DFT results

With LDA on r2SCAN+rVV10 geometries, we obtain for a shorted capacitor of wurtzite GaN (0001) between Ti-ended TiC(111) electrodes (8 cation planes thick, rock-salt TiC strained to fit the film, abrupt single-domain model) (remark: the same calculation in HSE06 missed its lab check; a band edge is near the Fermi level in r2SCAN+rVV10, so carriers may spill into the film; in GaN, electron barriers came out too high and hole barriers too low) a φBn at the interface where P points from the electrode into the film of -0.02 eV, an electron barrier height for polarization directed toward the interface of 0.77 eV, a hole barrier height for polarization directed away from the interface of 1.99 eV and a Schottky barrier for holes ΦBp (P toward the contact) of 1.19 eV.
Calculations on a polar Pca2_1 HfO2(001) slab between the Ta faces of two TaN(111) electrodes shorted together (8 cation layers thick, TaN (NaCl structure) strained to the film's in-plane lattice, single-domain state, abrupt interfaces, polarization zero at cubic fluorite) with PBEsol on r2SCAN+rVV10 geometries (remark: the same calculation in HSE06 missed its lab check; an electrode reconstructed) yield a φBn at the interface where P points from the electrode into the film of 1.07 eV, an electron barrier height for polarization directed toward the interface of 1.68 eV, a hole barrier height for polarization directed away from the interface of 3.35 eV and a Schottky barrier for holes ΦBp (P toward the contact) of 2.74 eV.
With RPBE on r2SCAN+rVV10 geometries, we obtain for a zero-bias MIM junction of FE Hf0.5Zr0.5O2(001) (Pca2_1) with W(110) on both sides (bcc W strained to fit an ordered-alloy film of 8 cation layers, sharp interfaces, single domain, P defined relative to cubic fluorite, top-electrode interface with 100% Al substitution in the outermost cation layer and 1/2 O removed per substituent, poled toward the top electrode) (remark: the same calculation in HSE06 missed its lab check) a φBn at the interface where P points from the electrode into the film of 1.42 eV, an electron barrier height for polarization directed toward the interface of 1.33 eV, a hole barrier height for polarization directed away from the interface of 2.74 eV and a Schottky barrier for holes ΦBp (P toward the contact) of 2.83 eV.
With PBEsol on r2SCAN+rVV10 geometries, we obtain for the short-circuited Pt/KNbO3/Pt heterostructure (tetragonal P4mm film, all layers (001)-oriented) (17 cation planes thick, ending in KO, fcc Pt strained to fit the film, abrupt single-domain model) (remark: the same calculation in HSE06 missed its lab check; a band edge may be pinned at the Fermi level) a φBn at the interface where P points from the electrode into the film of 0.99 eV, an electron barrier height for polarization directed toward the interface of 0.23 eV, a hole barrier height for polarization directed away from the interface of 0.55 eV and a Schottky barrier for holes ΦBp (P toward the contact) of 1.31 eV.
With PBEsol with a finer k-mesh on r2SCAN+rVV10 geometries, we obtain for the short-circuited Ag/PbTiO3/Ag heterostructure (tetragonal P4mm film, all layers (001)-oriented) (17 cation planes thick, ending in PbO, fcc Ag strained to fit the film, abrupt single-domain model) (remark: the same calculation in HSE06 missed its lab check; the electrode is strained by up to 5.0%; sensitive to the k-mesh; a band edge is near the Fermi level in r2SCAN+rVV10, so carriers may spill into the film) a φBn at the interface where P points from the electrode into the film of 1.48 eV, an electron barrier height for polarization directed toward the interface of 0.08 eV, a hole barrier height for polarization directed away from the interface of 0.14 eV and a Schottky barrier for holes ΦBp (P toward the contact) of 1.54 eV.
With r2SCAN+rVV10, we obtain for a shorted capacitor of polar (Pca21) Hf0.5Zr0.5O2 (111) between Cr(111) electrodes (6 cation planes thick, ordered alloy, bcc Cr strained to fit the film, abrupt single-domain model, polarization counted from cubic fluorite) (remark: the same calculation in HSE06 missed its lab check; the electrode is strained by up to 6.0%; sensitive to spin) a φBn at the interface where P points from the electrode into the film of 1.07 eV, an electron barrier height for polarization directed toward the interface of 1.48 eV, a hole barrier height for polarization directed away from the interface of 3.53 eV and a Schottky barrier for holes ΦBp (P toward the contact) of 3.12 eV.
Calculations on a shorted capacitor of polar (Pca21) Hf0.5Zr0.5O2 (111) between Mo(111) electrodes (6 cation planes thick, ordered alloy, bcc Mo strained to fit the film, abrupt single-domain model, polarization counted from cubic fluorite) with r2SCAN+rVV10 (remark: the same calculation in HSE06 missed its lab check; the electrode is strained by up to 7.2%) yield a φBn at the interface where P points from the electrode into the film of 0.89 eV, an electron barrier height for polarization directed toward the interface of 1.20 eV, a hole barrier height for polarization directed away from the interface of 3.72 eV and a Schottky barrier for holes ΦBp (P toward the contact) of 3.40 eV.
Calculations on a slab of Pca2_1 ZrO2(001) in contact on both sides with the Co face of short-circuited CoSi2(001) electrodes (idealized single-domain stack with sharp interfaces, film of 8 cation planes, its in-plane lattice imposed on CoSi2 (CaF2 prototype), polarization taken as the change from cubic fluorite) with HSE06 band edges on the r2SCAN+rVV10 line-up (remark: this method missed its lab check) yield a φBn at the interface where P points from the electrode into the film of 1.86 eV, an electron barrier height for polarization directed toward the interface of 2.97 eV, a hole barrier height for polarization directed away from the interface of 3.71 eV and a Schottky barrier for holes ΦBp (P toward the contact) of 2.59 eV.
With PBEsol on r2SCAN+rVV10 geometries, we obtain for a polar Pca2_1 Hf0.5Zr0.5O2(001) slab between the Ti faces of two TiN(111) electrodes shorted together (t = 8 cation layers, ordered alloy, B1 TiN strain-matched to the film, abrupt monodomain model, P = 0 for cubic fluorite, 1/6 excess O per outermost cation at the top interface, P pointing from bottom to top) (remark: the same calculation in HSE06 missed its lab check; sensitive to spin) a φBn at the interface where P points from the electrode into the film of 0.72 eV, an electron barrier height for polarization directed toward the interface of 0.74 eV, a hole barrier height for polarization directed away from the interface of 3.31 eV and a Schottky barrier for holes ΦBp (P toward the contact) of 3.29 eV.
Calculations on a shorted thin-film capacitor of wurtzite-structured AlN(0001) with C-terminated TiC(111) as top and bottom electrodes (sharp-interface monodomain model, 8 cation planes, TiC (NaCl prototype, Fm-3m) strained to the film's in-plane cell) with spin-polarized r2SCAN+rVV10 on geometries relaxed without spin (remark: the same calculation in HSE06 missed its lab check) yield a φBn at the interface where P points from the electrode into the film of 1.36 eV, an electron barrier height for polarization directed toward the interface of 4.02 eV, a hole barrier height for polarization directed away from the interface of 3.64 eV and a Schottky barrier for holes ΦBp (P toward the contact) of 0.98 eV.
With LDA on r2SCAN+rVV10 geometries, we obtain for a short-circuited Pt(001)/wurtzite Al0.67Sc0.33N(0001)/Pt(001) capacitor (single-domain ordered-alloy slab with 8 cation planes, minority cations forming zigzag chains, fcc platinum strained to fit the slab, atomically abrupt interfaces) (remark: the same calculation in HSE06 missed its lab check; the electrode is strained by up to 5.8%) a φBn at the interface where P points from the electrode into the film of 1.48 eV, an electron barrier height for polarization directed toward the interface of 1.66 eV, a hole barrier height for polarization directed away from the interface of 1.17 eV and a Schottky barrier for holes ΦBp (P toward the contact) of 1.00 eV.
Calculations on a shorted thin-film capacitor of wurtzite-structured Zn0.67Mg0.33O(0001) with N-terminated TiN(111) as top and bottom electrodes (thickness = 8 cation planes, lower-concentration cation in ordered zigzag chains, misfit strain applied to the rock-salt TiN electrodes, abrupt interfaces and a single domain assumed) with r2SCAN+rVV10 (remark: the same calculation in HSE06 missed its lab check; the electrode is strained by up to 6.1%; an electrode reconstructed; a band edge is near the Fermi level in r2SCAN+rVV10, so carriers may spill into the film) yield a φBn at the interface where P points from the electrode into the film of 0.25 eV, an electron barrier height for polarization directed toward the interface of 1.09 eV, a hole barrier height for polarization directed away from the interface of 1.88 eV and a Schottky barrier for holes ΦBp (P toward the contact) of 1.04 eV.